Computed values

* freestanding Hf0.5Zr0.5O2 membrane with (101) faces and 6 cation layers, derived from the tetragonal P42/nmc polymorph, indexed on a 3.6 × 3.6 × 5.2 Å cell, Hf and Zr in alternate planes, bare, doped with 2 N for O and 1 O vacancy per 45 Å² cell, dopants in the middle layers: r2SCAN+rVV10 (remark: not checked against measurements; the doped film is only metastable) mean number of cations bound to N 4, mean bond length of N 2.180 Å, mean Bader charge of N -1.71 e, shortest distance from N to N 2.75 Å, shortest distance from N to O vacancy 2.27 Å, mean change in the bond vectors far from the dopants 0.13 Å
* a free-standing (101) film of 6 cation layers cut from tetragonal (P42/nmc) HfO2, indexed on a 3.6 × 3.6 × 5.2 Å cell, bare, doped with 2 N for O and 1 O vacancy per 45 Å² cell, dopants in the second cation layer: r2SCAN+rVV10 (remark: not checked against measurements; the doped film is only metastable) mean number of cations bound to N 4, mean bond length of N 2.170 Å, mean Bader charge of N -1.71 e, shortest distance from N to N 3.38 Å, shortest distance from N to O vacancy 2.32 Å, mean change in the bond vectors far from the dopants 0.01 Å